{"formula": "WMoSSe3", "sg": "P2/m, monoclinic", "case": "isolated sheet, N = 2 layers", "xc": "r²SCAN+rVV10", "ionisation energy [eV]": 5.61}
{"formula": "Li2O", "sg": "Pnma, orthorhombic", "case": "(0 0 1) slab, film thickness 8.7 Å", "xc": "r2SCAN", "ionisation energy [eV]": 3.90}
{"formula": "CsMgBi", "sg": "P4/nmm, tetragonal", "case": "(1 0 0) slab, film thickness 12.5 Å", "xc": "HSE12s", "ionisation energy [eV]": 3.42}
{"formula": "Al2PAs", "sg": "I-42d", "case": "(110) surface, 5.9 Å film", "xc": "HSE06", "ionisation energy [eV]": 5.92}
{"formula": "K2HgCl4", "sg": "C2/m, monoclinic", "case": "(0 0 1) slab, film thickness 13.8 Å", "xc": "LDA", "ionisation energy [eV]": 5.95}
{"formula": "TaMoReSe6", "case": "sheet", "xc": "r2SCAN", "ionisation energy [eV]": 5.31}
{"formula": "CaSb2F12", "sg": "P-1, triclinic", "case": "isolated sheet, N = 2 layers", "xc": "HSE06+D3", "ionisation energy [eV]": 12.56}
{"formula": "BaSn2O3", "sg": "C2/c, monoclinic", "case": "(1 1 0) slab, film thickness 10.0 Å", "xc": "r2SCAN", "ionisation energy [eV]": 4.63}
{"formula": "MgHgS2", "sg": "Cm, monoclinic", "case": "(0 1 0) slab, film thickness 10.3 Å", "xc": "SCAN", "ionisation energy [eV]": 6.23}
{"formula": "SbSeCl", "case": "isolated sheet", "xc": "HSE06", "remark": "doubtful", "ionisation energy [eV]": 6.34}
{"formula": "InGa3PAs3", "sg": "P1, triclinic", "case": "(0 1 0) slab, film thickness 6.0 Å", "xc": "HSE06", "ionisation energy [eV]": 5.47}
{"formula": "In3Ga2P5", "sg": "C2, monoclinic", "case": "(1 0 0) slab, film thickness 18.0 Å", "xc": "LDA", "ionisation energy [eV]": 4.73}
{"formula": "Ge3Se2Te", "sg": "P21/m", "case": "(010) surface, 6.1 Å film", "xc": "PBEsol", "ionisation energy [eV]": 4.73}
{"formula": "InAlS3", "case": "sulfur-site selenium (Se(S)) (site 1 of 3) in a sheet, 1 out of 24", "xc": "HSE06", "ionisation energy [eV]": 7.44}
{"formula": "EuFCl", "sg": "P4/nmm, tetragonal", "case": "(1 0 0) slab, film thickness 6.0 Å", "xc": "HSEsol", "ionisation energy [eV]": 4.00}
{"formula": "Fr2SnI4", "case": "(100) slab, ~12 Å thick, indexed on the ordered crystal's axes, outermost I replaced by Br", "xc": "HISS", "ionisation energy [eV]": 5.24}